First-principles data

Formula & Space group & Case & Theory & Remark & Result \\
\hline
glassy TiSi$_{2}$O$_{6}$ & - & reaction Si-O + H2O → Si-OH + H-O of one molecule with one Si-O bond, attack at Si 4-fold coordinated by O, leaving O linked to 1 Si and 1 Ti with a 140° bond angle, one 1.64 Å bond chosen for low product energy & r2SCAN on r2SCAN+rVV10 geometries & the same calculation in r2SCAN+rVV10 missed its lab check on reaction energies; a learned potential made the glass; the search is unsure in glasses with a metal & ΔE$_{rxn}$ (vs. free molecule + empty glass, negative = favourable) -0.94 eV \\
MoP & P-6m2 & La migration by the vacancy mechanism, on Mo's site, paired with a vacancy of Mo & PBEsol on r2SCAN geometries & the same calculation in r2SCAN missed its lab check; a structure wasn't relaxed in its final electronic state; a saddle isn't fully relaxed; an upper bound & Q at fixed vacancy concentration 3.65 eV \\
hydroxylated m-HfO$_{2}$(-111) slab with 2.3 singly coordinated and 2.3 bridge-bonded OH groups per nm² of surface & - & N atom (in C12H30N4W; bonded to C and W) of reacted W(NtBu)2(NMe2)2 (turned into C12H31N4OW (with OH from the slab, on Hf and O)), coverage 0.57 × 10¹⁴ cm⁻² & r2SCAN on r2SCAN+rVV10 geometries & other products may be lower & Bader atomic charge q(N) in the electronic ground state -1.15 e; final-state partial charge on N from Bader analysis, including the charge of the core hole -1.07 e; increase in the adsorbate's Bader electron population with the core hole (an overestimate of the charge transfer) 0.25 \\
gas-phase conversion of Si(OCH$_{3}$)$_{4}$ to Si(OCH$_{3}$)$_{3}$(OCHO) via protonolysis by HCOOH with release of CH$_{3}$OH & - & - & CCSD(T)//ωB97X-D3(BJ) & - & ΔH$_{rxn}$ at 298 K 14.5 kJ mol⁻¹ \\
SnSSe/SnSe$_{2}$ van der Waals bilayer sliding from AbC AcB to AbC BaC stacking, upper SnSSe layer with Se facing SnSe$_{2}$, S facing vacuum and Sn in between & - & stacking sequence read from the bottom up, capital letters denote anions, lattice-matched by strain & r2SCAN+rVV10 & not checked against measurements & work of separation of the AbC AcB stacked bilayer 16.31 meV Å⁻²; sliding barrier out of AbC AcB stacking 20.31 meV per unit cell; energy barrier per unit area for interlayer sliding away from AbC AcB stacking 1.646 meV Å⁻²; sliding barrier out of AbC BaC stacking 15.88 meV per unit cell; peak interlayer shear stress (AbC AcB start) 368 MPa \\
splitting of Mo(CH$_{2}$CHCHCH$_{2}$)$_{3}$* into Mo(CH$_{2}$CHCHCH$_{2}$)$_{2}$* and CH$_{2}$CHCHCH$_{2}$* on the (110) face of molybdenum with preadsorbed hydrogen at 11.4 × 10¹⁴ cm⁻² & - & simulation cell of 1.75 nm² in the surface plane & r2SCAN+rVV10//rev-vdW-DF2 & the same calculation in rev-vdW-DF2 missed its lab check on clean surfaces' barriers; the barrier may be far too high, as the path may not begin at the reactant's lowest pose & transition-state energy relative to the adsorbed reactant 1.69 eV; apparent activation barrier, referenced to the gas-phase reactant -2.06 eV \\
the reaction IrH(PF3)4* → IrH(PF3)3* + PF3* on Ir(111) precovered with 5.0 P per nm² & - & 1.61 nm² cell & harmonic transition-state theory on RPBE//rev-vdW-DF2 & - & log10 of the probability of reaction per surface impingement from the gas at 300 °C -21.6 \\
monoclinic ZrO$_{2}$(-111) hydroxylated to 4.5 bridged OH groups/nm² & - & N atom (bonded to 2 C and Hf; one of 2 alike) of intact adsorbed Hf(NEtMe)4, coverage 0.75 × 10¹⁴ cm⁻² & HSE06 ΔSCF on r2SCAN+rVV10 geometries & not checked against measurements; at best metastable, as a reacted form is lower; a bond of the surface opens & N 1s CLS (reference: N bound to 2 C and 1 Hf in gas-phase TEMAHf) -0.98 eV \\
4H-SiC & - & germanium substitutional on silicon next to a vanadium substitutional on silicon, 4H polytype, charge 0, spin 1/2, on the hexagonal site of Si and the quasi-cubic site of Si, about Cs symmetry, nucleus: V with 4 C at 1.95 to 1.98 Å, part of the defect and with the most spin & DD-PBE0 on HSE06 geometries & not checked against measurements & eQV_zz/h (⁵¹V) -6.35 MHz \\
anatase (TiO$_{2}$) & - & iron hopping between interstitial positions, path: the lowest for long-range travel, charge +3 & r²SCAN & not checked against measurements & migration energy barrier 0.78 eV; migration volume (positive if pressure raises the barrier) 0.6 Å^3 \\
diffusion of the pair of substitutional C and a vacancy on Si sites along the (103)[010] symmetric tilt grain boundary in C11b WSi2 & - & - & RPBE & not checked against measurements & energy change on moving the defect from bulk WSi$_{2}$ to the boundary (negative if energetically favourable) -2.32 eV \\
a-In-Ga-O (cation ratio In:Ga = 2:1) & - & In atom (neighbours O at 2.11, 2.12, 2.17, 2.19, 2.21 and 2.25 Å; nearest metal In at 3.05 Å; 3.69 Å from the defect) at an O vacancy (charge +2; the missing O was bonded to 2 In and 2 Ga; nearest metals In at 1.8 Å, Ga at 2.1 Å, In at 2.2 Å, Ga at 2.6 Å and Ga at 3.4 Å) & r²SCAN & such values missed their lab check, which had only other elements; a learned potential made the glass; includes a lasting rearrangement of the glass & C_Q(¹¹⁵In) 72 MHz; EFG asymmetry parameter η 0.88 \\